DFT results

According to PBEsol, rhombohedral Cd2AsI (R-3m) (+1% biaxial strain parallel to (10-10)) has a strain component in the direction normal to (10-10) of -0.940 %. At the PBE level, GaP (R-3m) (-1.6% biaxial strain in the (10-10) plane) shows a strain component in the direction normal to (10-10) of 0.811 %. According to PBEsol, RhPt (R-3m) (-3% biaxial strain in the (10-10) plane) has a strain component in the direction normal to (10-10) of 3.335 %. According to PBE, rhombohedral InBP2 (R3m) (+3% biaxial strain parallel to (10-10)) has a strain component in the direction normal to (10-10) of -2.059 %. According to PBE, Y2ScInN4 (R-3m) (+2% biaxial strain in the (10-10) plane) has a strain component in the direction normal to (10-10) of -1.145 %. At the PBE level, delafossite CuInO2 (R-3m) (+0.8% biaxial strain in the (10-10) plane) shows a strain component in the direction normal to (10-10) of -0.782 %. At the PBE level, ZrMoN2 (R-3m) (+1.5% biaxial strain in the (10-10) plane) shows a strain component in the direction normal to (10-10) of -1.658 %. According to PBEsol, rhombohedral Cs2LiScCl6 (R-3m) (+2.4% biaxial strain parallel to (10-10)) has a strain component in the direction normal to (10-10) of -1.464 %. At the PBE level, rhombohedral CdMnAsCl (R3m) (+2% biaxial strain parallel to (10-10)) (remark: not the ground state) shows a strain component in the direction normal to (10-10) of -2.365 %. According to PBE, rhombohedral WTi4C5 (R-3m) (+3% biaxial strain parallel to (10-10)) has a strain component in the direction normal to (10-10) of -1.530 %. According to PBEsol, rhombohedral TiWCP (R3m) (+3.6% biaxial strain parallel to (10-10)) has a strain component in the direction normal to (10-10) of -2.377 %. At the LDA level, rhombohedral ordered Sn0.125Si0.375Ge0.5 (R3m) (-3.6% biaxial strain parallel to (10-10)) shows a strain component in the direction normal to (10-10) of 2.385 %.